DFT results

According to PBEsol (partly with r2SCAN force constants) + T-matrix, a Ba$_\text{Ga}$ center in zinc-blende gallium arsenide (F$\bar{4}$3m, No. 216) (charge -1, Ba relaxed off the site) (remark: not checked against measurements; the defect's scattering is probably a little low; a charged defect's resonance can depend on the cell's size; from a small supercell, whose images affect the defect strongly; rough, as an atom is too loosely held to be harmonic) has a lowest resonance frequency of phonon scattering from scattering phase shifts, sharp and broad resonances alike of 0.46 THz.